## CH3NH* → CH3* + NH* on Ni(111)
rev-vdW-DF2 results
length of the breaking C-N bond in the transition state: 1.92 angstrom
modulus of the imaginary harmonic frequency of the transition structure on a rigid slab: 497 1/cm
net QTAIM charge on the adsorbate in the transition state: -0.46 e
zero-point energy correction to the forward activation energy: -0.11 eV